First-principles data

crystal & space group & method & result \\
\hline
Li$_{21}$Mg$_6$Mn$_5$N$_{20}$ & P1, #1 & r2SCANh & calculated direct band gap 0.44 eV; theoretical density 2.71 g/cc; decomposition energy ΔE$_d$ (compound minus competing phases) 61 meV per atom \\
pyrochlore yttrium dititanate & - & HSE06 & calculated direct band gap 4.52 eV \\